When an O atom (bonded to 1 H at 0.99 Å, 1 Al at 1.79 Å and 1 Ga at 2.04 Å; bonded to the added H; 0.8 Å into the amorphous InGa3Zn2O8 from the interface) at interstitial H (charge +1; 1.6 Å into the amorphous InGa3Zn2O8 from the interface) in a stack of Al2O3 on InGa3Zn2O8 (both amorphous) is calculated with PBEsol ΔSCF on HSE06 geometries (remark: atoms' shifts narrowly missed their lab check; one small model of the interface), the XPS binding-energy shift of O 1s from the same atom's defect-free value is 1.75 eV, the initial-state contribution to the O 1s core-level shift relative to the same atom without the defect is 1.08 eV and the final-state (screening) contribution to the O 1s binding energy shift relative to the same atom in the defect-free structure is 0.67 eV.
When F⁻ attack on a SiF3-NHCH3 cluster representing SiCN with Si–N bond rupture in aqueous medium (3 further explicit waters, etchant at 1 mol/L, associative path) is calculated with ωB97M-V/SMD//B3LYP-D4 (remark: this method missed its lab check; no saddle was found, so a constrained structure stands in for it), the ΔE_elec of TS1 (Si-F formation) vs. separated reactants is -26.3 kJ/mol.
We ran HSE06 on nickel substituting for aluminum (Ni_Al) in zincblende aluminum arsenide [F-43m] (in its lowest form at each charge) (remark: not checked against measurements) and found that its formation energy change ΔE_form at the VBM for defect charge -2 and a -1.5% hydrostatic change in cell volume is -13 meV, its formation energy change ΔE_form at the VBM for defect charge -2 and a +1.5% hydrostatic change in cell volume is 8 meV, its ΔEf at -2% biaxial strain in the (001) plane, lowest-energy defect orientation, q = -2, EF = E_VBM is -183 meV, its ΔEf at +2% biaxial strain in the (001) plane, lowest-energy defect orientation, q = -2, EF = E_VBM is -278 meV, its formation energy at -1% strain under [110] uniaxial stress relative to the unstrained crystal, charge state -2, energetically most favourable orientation, Fermi level at the valence band maximum is -138 meV and its formation energy at +1% strain under [110] uniaxial stress relative to the unstrained crystal, charge state -2, energetically most favourable orientation, Fermi level at the valence band maximum is -68 meV.
We ran r2SCAN-D4//ωB97X-D3(BJ) on the product complex of the gas-phase ligand exchange RhCl(CO)2 + In(CH3)3 → Rh(CH3)(CO)2 + In(CH3)2Cl (singlet) (remark: not checked against measurements) and found that its 298 K enthalpy referenced to the isolated reactants is -180.1 kJ/mol.
When tetragonal (P42/nmc) ZrO2 with Al on 6.25% of the cation sites and H on 3.12% of the anion sites (stress-free, one quasi-random Zr30Al2O62H2 cell) is calculated with HSE06 (remark: not checked against measurements; the tetragonal cell is distorted, and is tetragonal only on average), the computed VBM–CBM gap (counting any defect levels) is 5.55 eV.
When the surface reaction CH3C(O)2CHC(CH)O_ads → CH3C(O)2CHC(C)O_ads + H_ads on single-crystal Rh(100) is calculated with optB88-vdW//rev-vdW-DF2 (remark: the same calculation in rev-vdW-DF2 missed its lab check), the activation barrier relative to the adsorbed reactant is 0.77 eV.
We ran PBEsol on HSE06 geometries on In on Hf's site next to interstitial Cu in monoclinic HfO2 [P21/c] (charge -1, spin 1/2, about C1 symmetry, nucleus: In with 7 O at 2.16 to 2.34 Å and 1 Cu at 2.58 Å, part of the defect, 2.58 Å from the atom with the most spin) (remark: this charge is never the stable one; the isotropic part lacks core polarization) and found that its isotropic part of the ¹¹⁵In hyperfine interaction is 74.3 MHz and its ¹¹⁵In dipolar hyperfine coupling T (A∥ = A_iso + 2T) is -0.44 MHz.
When interstitial Au in wurtzite CdSe [P63mc] is calculated with r2SCAN+rVV10, the Bader charge of the Au atom in charge state +1 is -0.08 e.